{"formula": "a-HfO2 with a surface OH coverage of 6.7 per nm²", "case": "reaction OH* + BuSH → SBu* + H2O (BuSH = butanethiol), 1.19 nm² supercell, gas pressure 10 Pa", "xc": "transition-state theory on ωB97M-V//r2SCAN+rVV10", "remark": "r2SCAN+rVV10 missed its lab check on sticking probabilities; one patch of a glass that a learned potential made", "Arrhenius activation energy of the reaction from the adsorbed state (250 °C) [eV]": 0.70, "log10 of the rate constant of the reaction from the adsorbed state in s⁻¹ (250 °C)": 5.9, "log10 of the reverse rate constant in s⁻¹ (250 °C)": 7.2, "log10 of the reaction probability per collision (250 °C)": -1.9}
{"formula": "clean (111) facet of Cu", "case": "reaction Ru(tmm)(CO)3 → Ru(tmm)(CO)2* + CO* (Ru(tmm)(CO)3 = tricarbonyl(trimethylenemethane)ruthenium) at a full inhibitor layer of (dimethylamino)dimethyl(octyl)silane (bound by SiMe2(nOct)(NMe2) → SiC12H28N* + ½ H2; 1.3 per nm²), less one molecule per cell,, 1.48 nm² supercell, gas pressure 10 Pa", "xc": "transition-state theory on optB88-vdW//r2SCAN+rVV10", "remark": "not checked against measurements; with estimated vibrations", "Arrhenius activation energy of the reaction from the adsorbed state (250 °C) [eV]": 0.54, "log10 of the rate constant of the reaction from the adsorbed state in s⁻¹ (250 °C)": 7.9, "log10 of the reverse rate constant in s⁻¹ (250 °C)": 2.4, "log10 of the forward rate per site in s⁻¹, ignoring the reverse reaction (250 °C)": 0.9}
{"formula": "clean (100)-oriented TiN surface", "case": "reaction Mo(CO)6 → Mo(CO)5* + CO* at a full inhibitor layer of acetylacetone (enol) (bound by Hacac → C5H7O2* + ½ H2; 3.4 per nm²), 1.78 nm² supercell, gas pressure 10 Pa", "xc": "transition-state theory on optB88-vdW//r2SCAN+rVV10", "remark": "not checked against measurements; its electronic state is in doubt; with estimated vibrations", "Arrhenius activation energy of the reaction from the adsorbed state (250 °C) [eV]": 1.55, "log10 of the rate constant of the reaction from the adsorbed state in s⁻¹ (250 °C)": -4.4, "log10 of the forward rate per site in s⁻¹, ignoring the reverse reaction (250 °C)": -12.9}
{"formula": "clean (110) facet of W", "case": "reaction MoO2(acac)2 → C10H13MoO6* + H* (by C-H scission; MoO2(acac)2 = bis(acetylacetonato)dioxomolybdenum) at a full inhibitor layer of (dimethylamino)trimethylsilane (bound by SiMe3(NMe2) → SiC5H14N* + ½ H2; 2.0 per nm²), less one molecule per cell,, 1.48 nm² supercell, gas pressure 10 Pa", "xc": "transition-state theory on optB88-vdW//r2SCAN+rVV10", "remark": "not checked against measurements; with estimated vibrations", "Arrhenius activation energy of the reaction from the adsorbed state (250 °C) [eV]": 0.30, "log10 of the rate constant of the reaction from the adsorbed state in s⁻¹ (250 °C)": 10.2, "log10 of the reverse rate constant in s⁻¹ (250 °C)": 5.8, "log10 of the reaction probability per collision (250 °C)": 0.0}
{"formula": "a-Al2O3 with a surface OH coverage of 7.2 per nm²", "case": "reaction O-H* + MoCl5 → O-MoCl4* + HCl at a full inhibitor layer of acetylacetone (enol) (bound by Hacac + OH* → C5H7O2* + H2O; 3.6 per nm²), less one molecule per cell,, 1.11 nm² supercell, gas pressure 10 Pa", "xc": "transition-state theory on HSE06-D3(BJ)//r2SCAN+rVV10", "remark": "not checked against measurements; from a constrained structure, not a true saddle; one patch of a glass that a learned potential made; the slab has a lower form; the top may be a constrained point on the way into the layer; with estimated vibrations", "Arrhenius activation energy of the reaction from the adsorbed state (400 °C) [eV]": 0.30, "log10 of the rate constant of the reaction from the adsorbed state in s⁻¹ (400 °C)": 9.8, "log10 of the reaction probability per collision (400 °C)": -2.3}
{"formula": "clean (0001) facet of Ru", "case": "reaction Ru(acac)2(CO)2 → Ru(acac)2(CO)* + CO* (Ru(acac)2(CO)2 = bis(acetylacetonato)dicarbonylruthenium) at a full inhibitor layer of acetic acid (bound by AcOH → C2H3O2* + ½ H2; 7.6 per nm²), less one molecule per cell,, 1.57 nm² supercell, gas pressure 10 Pa", "xc": "transition-state theory on rev-vdW-DF2//r2SCAN+rVV10", "remark": "not checked against measurements; a higher saddle may lie on the way; from a constrained structure, not a true saddle; the inhibitors move aside, over an unknown barrier; the top may be a constrained point on the way into the layer; with estimated vibrations", "Arrhenius activation energy of the reaction from the adsorbed state (250 °C) [eV]": 2.31, "log10 of the rate constant of the reaction from the adsorbed state in s⁻¹ (250 °C)": -10.9, "log10 of the reverse rate constant in s⁻¹ (250 °C)": 7.0, "log10 of the forward rate per site in s⁻¹, ignoring the reverse reaction (250 °C)": -19.3}
{"formula": "dried amorphous SiO2, with strained, exposed Si and 1.4 free OH per nm²", "case": "reaction Hf(MeCp)2Me(OMe) → Hf(MeCp)2(OMe)* + Me* (opening one of the surface's Si-O bonds; Hf(MeCp)2Me(OMe) = methoxo(methyl)bis(methylcyclopentadienyl)hafnium), 1.45 nm² cell, gas at 10 Pa", "xc": "transition-state theory on r2SCAN+rVV10", "remark": "this method missed its lab check on sticking probabilities; a higher saddle may lie on the way; one patch of a glass that a learned potential made; the slab has a lower form", "Arrhenius activation energy of the reaction from the adsorbed state (250 °C) [eV]": 0.82, "log10 of the prefactor of the reaction from the adsorbed state in s⁻¹ (250 °C)": 12.9, "log10 of the rate constant of the reaction from the adsorbed state in s⁻¹ (250 °C)": 5.0, "log10 of the reverse rate constant in s⁻¹ (250 °C)": -9.1, "log10 of the reaction probability per collision (250 °C)": 0.0}
{"formula": "wurtzite CoO(0001) with 5.7 bridging OH per nm² (a model of cobalt's native oxide), carrying the product of Ru(dmbd)(CO)3 → Ru(dmbd)(CO)2* + CO", "case": "reaction Ru(dmbd)(CO)2* + H2 → Ru(dmbd)(CO)2(H2) (which leaves the surface), 1.40 nm² supercell, gas pressure 10 Pa", "xc": "transition-state theory on HSE06-D3(BJ)//r2SCAN+rVV10", "remark": "not checked against measurements", "Arrhenius activation energy of the reaction from the adsorbed state (250 °C) [eV]": 1.21, "log10 of the rate constant of the reaction from the adsorbed state in s⁻¹ (250 °C)": -0.1, "log10 of the reaction probability per collision (250 °C)": -12.8}
{"formula": "amorphous Si3N4 with 4.3 NH2 and 4.3 NH per nm²", "case": "reaction N-H* + NiCp2 → N-Ni(C5H5)* + CpH (NiCp2 = bis(cyclopentadienyl)nickel), 1.16 nm² cell, gas at 10 Pa", "xc": "transition-state theory on r2SCAN+rVV10", "remark": "this method missed its lab check on sticking probabilities; a lower path may exist; a spin crossing wasn't calculated; its edge-sharing tetrahedra may be unusually reactive; one patch of a glass that a learned potential made; the slab has a lower form", "Arrhenius activation energy of the reaction from the adsorbed state (250 °C) [eV]": 1.35, "log10 of the prefactor of the reaction from the adsorbed state in s⁻¹ (250 °C)": 10.1, "log10 of the rate constant of the reaction from the adsorbed state in s⁻¹ (250 °C)": -2.9, "log10 of the reverse rate constant in s⁻¹ (250 °C)": 7.1, "log10 of the reaction probability per collision (250 °C)": -13.4}
{"formula": "clean (111) facet of Ir", "case": "reaction [C4H9S]* + HfCl4 → Cl* + [C4H9S]HfCl3 at a full inhibitor layer of butanethiol (bound by BuSH → C4H9S* + ½ H2; 5.7 per nm²), 1.59 nm² supercell, gas pressure 10 Pa", "xc": "transition-state theory on rev-vdW-DF2//r2SCAN+rVV10", "remark": "not checked against measurements; from a constrained structure, not a true saddle; the top may be a constrained point on the way into the layer; with estimated vibrations", "Arrhenius activation energy of the reaction from the adsorbed state (250 °C) [eV]": 3.02, "log10 of the rate constant of the reaction from the adsorbed state in s⁻¹ (250 °C)": -16.4, "log10 of the reverse rate constant in s⁻¹ (250 °C)": -4.9, "log10 of the reaction probability per collision (250 °C)": -31.8}
{"formula": "disordered RuO2 layer on Ru(0001), with 3.8 OH per nm² (a model of ruthenium's native oxide)", "case": "reaction [C4H9S]* + MoCl5 → Cl* + [C4H9S]MoCl4 at a full inhibitor layer of butanethiol (bound by BuSH + OH* → C4H9S* + H2O; 3.8 per nm²), less one molecule per cell,, 1.57 nm² supercell, gas pressure 10 Pa", "xc": "transition-state theory on optB88-vdW//r2SCAN+rVV10", "remark": "not checked against measurements; from a constrained structure, not a true saddle; its electronic state is in doubt; one patch of a glass that a learned potential made; the adsorbed precursor is ionized, so this holds only at about one per cell; the reference layer relaxed to a lower form; with estimated vibrations", "Arrhenius activation energy of the reaction from the adsorbed state (400 °C) [eV]": 0.16, "log10 of the rate constant of the reaction from the adsorbed state in s⁻¹ (400 °C)": 9.8}
{"formula": "Cu2O(100) with 5.6 bridging OH per nm² (a model of copper's native oxide), carrying the product of O-H* + Ru(dmpd)2 → O-Ru(dmpd)* + Hdmpd", "case": "reaction Ru(dmpd)* + H2 → RuH* + Hdmpd, 1.43 nm² supercell, gas pressure 10 Pa", "xc": "transition-state theory on optB88-vdW//r2SCAN+rVV10", "remark": "not checked against measurements; a bond of the adsorbed molecule is much longer than in the gas; a spin crossing wasn't calculated; the precursor's own reaction is doubtful; the reference surface relaxed to a lower form", "Arrhenius activation energy of the reaction from the adsorbed state (250 °C) [eV]": 0.15, "log10 of the rate constant of the reaction from the adsorbed state in s⁻¹ (250 °C)": 11.9, "log10 of the forward rate per site in s⁻¹, ignoring the reverse reaction (250 °C)": 1.4}